We ran RPBE//rev-vdW-DF2 on Mo((CH3)3CN)(N(CH3)2)2 adsorbed on Mo(111) (remark: the same calculation in rev-vdW-DF2 missed its lab check) and found that its formation energy relative to Mo(s), CH4(g), NH3(g) and H2(g) is 6.59 eV.
We ran rev-vdW-DF2 on SiCl adsorbed on Si-terminated ZrSi2(021) (axes c < a < b) (remark: this method missed its lab check) and found that its formation energy relative to SiH4(g), HCl(g) and H2(g) is -1.72 eV.
We ran HISS on near-interface H interstitial in the o-Hf0.5Zr0.5O2(100)/a-SiO2 stack (2.8 Å into the amorphous SiO2 from interface 2, bonded to 1 O at charge +1, bonded to 1 Si + 1 Zr at charge -1, Fermi level at the VBM of orthorhombic Hf0.5Zr0.5O2, against H2 molecules) (remark: one site in one model; its depth differs with its charge; not checked against measurements) and found that its formation energy (q = +1) is -3.44 eV and its formation energy (q = -1) is 5.29 eV.
When Mo(NH3)(PF3) adsorbed on the Mo/N-terminated (001) surface of β-Mo2N is calculated with r2SCAN+rVV10//rev-vdW-DF2 (remark: the same calculation in rev-vdW-DF2 missed its lab check; some starts fell apart, so it may be short-lived), the formation energy w.r.t. Mo(s) + HF(g) + PH3(g) + NH3(g) + H2(g) is -2.42 eV.
We ran DD-PBE0 on O interstitial in amorphous In-Ga-Zn-O (In:Ga:Zn = 2:1:1) (averaged over sites, Fermi level at E_C, chemical potential from ½O2) (remark: a learned potential made the glass; not checked against measurements, and a related check on crystals missed) and found that its defect formation energy, q = 0 is 0.90 eV and its defect formation energy, q = -2 is -1.58 eV.
When Ru(0001) with adsorbed BOC(CH3)(CHC(CH3)(O)) is calculated with optB88-vdW//rev-vdW-DF2 (remark: the same calculation in rev-vdW-DF2 missed its lab check; some starts fell apart, so it may be short-lived), the formation energy relative to BH3(g), H2O(g), CH4(g) and H2(g) is 1.99 eV.
We ran HSE06 on interstitial H near the interface of amorphous Al2O3 on amorphous InGaZnO4 (2.2 Å into the amorphous InGaZnO4 from interface 2, bonded to 1 O at charge +1, bonded to 1 In at charge -1, Fermi level at the VBM of amorphous InGaZnO4, against H2 molecules) (remark: one site in one model; not checked against measurements) and found that its formation energy (q = +1) is -3.24 eV and its formation energy (q = -1) is 3.67 eV.
When the CH3N(C)CH2CNCH3 adsorbate on Ni(111) is calculated with RPBE//rev-vdW-DF2 (remark: the same calculation in rev-vdW-DF2 missed its lab check), the formation energy relative to CH4(g), NH3(g) and H2(g) is 7.61 eV.
We ran rev-vdW-DF2 on CH3CH2CH2CH on the Si-terminated C49-TiSi2(021) surface (a < c < b) (remark: this method missed its lab check) and found that its formation energy w.r.t. CH4(g) + H2(g) is 2.39 eV.
When Rh(acac)(CO) adsorbed on Si-terminated MnP-type RhSi(011) (axes b < a < c) (acac: acetylacetonate) is calculated with RPBE//rev-vdW-DF2 (remark: the same calculation in rev-vdW-DF2 missed its lab check), the formation energy relative to Rh(s), CH4(g), H2O(g) and H2(g) is 7.14 eV.
We ran RPBE//rev-vdW-DF2 on the CH3CH2O adsorbate on Co(0001) (remark: the same calculation in rev-vdW-DF2 missed its lab check) and found that its formation energy relative to CH4(g), H2O(g) and H2(g) is 1.83 eV.
When CCHC adsorbed on Rh(111) precovered with 4.0 C per nm² (1.01 nm² cell) is calculated with rev-vdW-DF2 (remark: this method missed its lab check on clean surfaces; the layer rearranges into a higher form than its reference, and a lower one may exist), the formation energy w.r.t. CH4(g) + H2(g) is 4.43 eV and the change in E_ads with respect to the pristine surface (positive = less strongly bound) is 0.57 eV.
We ran rev-vdW-DF2 on surface-bound Nb(CH3)3Cl on silicon-terminated NbSi2(10-12) (remark: this method missed its lab check; some starts fell apart, so it may be short-lived) and found that its formation energy relative to Nb(s), CH4(g), HCl(g) and H2(g) is 0.39 eV.
When oxygen interstitial in a-Ga2O3 (Fermi level at the CBM, chemical potential set by ½O2, site forming a peroxide-type O–O dimer in the 0 charge state, with Ga neighbors at 1.95 and 2.10 Å from one atom and 1.93 and 2.01 Å from the other) is calculated with HSE06 (remark: a learned potential made the glass; not checked against measurements, and a related check on crystals missed; a single hole may be bound too weakly; one site in one model), the defect formation energy, q = -1 is -0.71 eV.
We ran RPBE//rev-vdW-DF2 on Pt(cyclo[CCHCHCHCH]) adsorbed on Si-terminated PtSi(011) (axes b < a < c) (remark: the same calculation in rev-vdW-DF2 missed its lab check) and found that its ΔE_f (vs. Pt(s), CH4(g), H2(g)) is 6.65 eV.
We ran DD-PBE0 on a substitutional nitrogen impurity (N_O) in an amorphous oxide of In and Ga in the atomic ratio 2:1 (mean over sites, E_F = E_c, versus ½N2 and ½O2) (remark: a learned potential made the glass; not checked against measurements, and a related check on crystals missed; a single hole may be bound too weakly) and found that its defect formation energy, q = 0 is 4.69 eV.
When CH3CH2CH2CH2 adsorbed on Al/Rh-terminated RhAl(110) is calculated with optB88-vdW//rev-vdW-DF2 (remark: the same calculation in rev-vdW-DF2 missed its lab check), the formation energy w.r.t. CH4(g) + H2(g) is 2.22 eV.
We ran HSE06 (relaxed in HSE06) on self-trapped holes (peroxide, charge state +2) in amorphous In-Zn-O (In:Zn = 1:5) (residing within a few Å of oxygen at the upper edge of the valence band, initially bound to zinc at 1.89, 1.91 and 1.93 Å, E_F at the bottom of the conduction band, relative to the film without defects) (remark: a learned potential made the glass; not checked against measurements, and a related check on crystals missed; one site in one model) and found that its defect formation energy, q = +2 is 3.30 eV.
We ran HISS on interstitial C near the interface of SiO2 on 4H-SiC(11-20) (0.9 Å into the amorphous SiO2 from interface 1, bonded to 1 C + 2 Si at charge +2, bonded to 1 C + 2 Si at charge -2, Fermi level at the VBM of 4H-SiC, against graphite) (remark: one site in one model; includes a wider rearrangement of the stack; the defect moves or rebonds away from this site; not checked against measurements) and found that its formation energy (q = -1) is 7.12 eV.
We ran HISS on interstitial H near the interface of amorphous Al2O3 on amorphous InGa3Zn2O8 (0.6 Å into the amorphous InGa3Zn2O8 from interface 1, bonded to 1 O at charge +1, bonded to 1 Zn at charge -1, Fermi level at the VBM of amorphous InGa3Zn2O8, against H2 molecules) (remark: one site in one model; not checked against measurements) and found that its formation energy (q = +1) is -3.80 eV, its formation energy (q = 0) is 2.37 eV and its formation energy (q = -1) is 4.59 eV.
We ran DD-PBE0 on a substitutional fluorine impurity (F_O) in an amorphous oxide of Ga and Zn in the atomic ratio 1:2 (O site, host d(O–Zn) = 1.95, 1.97, 2.00, 2.02 Å, E_F = E_CBM, μ = ½E(F2) and ½E(O2)) (remark: a learned potential made the glass; not checked against measurements; one site in one model; includes a lasting rearrangement of the glass) and found that its defect formation energy, q = -1 is 0.31 eV.
We ran optB88-vdW//rev-vdW-DF2 on tmm adsorbed on N-terminated ε-TaN(10-11) (tmm: trimethylenemethane) (remark: the same calculation in rev-vdW-DF2 missed its lab check) and found that its formation energy w.r.t. CH4(g) + H2(g) is 1.78 eV.
When Hf(NH2)Cl2 adsorbed on Hf/N-terminated HfN(100) is calculated with rev-vdW-DF2 (remark: this method missed its lab check), the formation energy relative to Hf(s), HCl(g), NH3(g) and H2(g) is -5.83 eV.
When N_O in amorphous In-Ga-Zn-O (In:Ga:Zn = 2:3:1) (O site with d(O–Ga) = 1.87 Å and d(O–In) = 2.12, 2.14 Å in the defect-free cell, ε_F at CBM, μ = ½E(N2) and ½E(O2)) is calculated with HISS (remark: a learned potential made the glass; not checked against measurements, and a related check on crystals missed; one site in one model), the defect formation energy, q = +1 is 5.95 eV and the defect formation energy, q = -1 is 3.69 eV.
When one added water molecule (whole or as two hydroxyls) in amorphous InGaZnO4 of low density (5.24 g/cm³) (at a site beside a void where it rests at charge 0 as two hydroxyls, with O bonded to Zn at 1.99 Å, Zn at 2.04 Å, In at 2.25 Å, and O bonded to Zn at 2.02 Å, In at 2.18 Å, Fermi level at the conduction band minimum, against water vapour) is calculated with HSE06 (remark: a learned potential made the glass; not checked against measurements, and a related check on crystals missed; without dispersion; one site in one model), the defect formation energy, q = 0 is -0.90 eV.
We ran RPBE//rev-vdW-DF2 on (CH3)3CN* on Si-terminated t-MoSi2(112) (remark: the same calculation in rev-vdW-DF2 missed its lab check) and found that its formation energy relative to CH4(g), NH3(g) and H2(g) is 3.59 eV.
We ran r2SCAN on interstitial O in amorphous In-Ga oxide (In:Ga = 1:5) (at a site where it rests at charge 0 as a peroxide ion, with O bonded to Ga at 1.97 Å, Ga at 2.01 Å, and O bonded to Ga at 1.92 Å, Ga at 2.02 Å, Fermi level at the conduction band minimum, against ½O2) (remark: a learned potential made the glass; not checked against measurements, and a related check on crystals missed; a single hole may be bound too weakly; one site in one model) and found that its defect formation energy, q = -1 is 0.16 eV.
When hydrogen at an interstitial site near the junction of monoclinic-phase HfO2(001) and amorphous SiO2 (5.6 Å into the monoclinic HfO2 from interface 2, bonded to 1 O at charge +1, bonded to 3 Hf at charge -1, Fermi level at the VBM of monoclinic HfO2, against H2 molecules) is calculated with r2SCAN (remark: one site in one model; not checked against measurements), the formation energy (q = +1) is -1.87 eV.
We ran HSE06 on oxygen vacancy in amorphous In–Ga–Zn–O (In:Ga:Zn = 2:1:2) (mean over 3 sites with 1 In + 1 Ga + 1 Zn around the O site, Fermi level at the conduction band minimum, against ½O2) (remark: a learned potential made the glass; not checked against measurements) and found that its defect formation energy, q = +2 is 2.46 eV.
We ran rev-vdW-DF2 on Ni(PF3)3 adsorbed on Ni/Si-terminated NiSi(111) (remark: this method missed its lab check) and found that its formation energy relative to Ni(s), HF(g), PH3(g) and H2(g) is -6.97 eV.
When a substitutional nitrogen impurity (N_O) in an amorphous oxide of In and Ga in the atomic ratio 1:2 (in place of an O atom that had three Ga neighbors at 1.88, 1.91 and 1.95 Å, Fermi level at the bottom of the conduction band, with 1/2 N2 and 1/2 O2 as references) is calculated with DD-PBE0 (remark: a learned potential made the glass; not checked against measurements, and a related check on crystals missed; a single hole may be bound too weakly; one site in one model), the defect formation energy, q = 0 is 4.39 eV.
When surface-bound N(CH3)2 on aluminum-terminated Al3Ta(110) is calculated with optB88-vdW//rev-vdW-DF2 (remark: the same calculation in rev-vdW-DF2 missed its lab check), the formation energy relative to CH4(g), NH3(g) and H2(g) is 0.52 eV.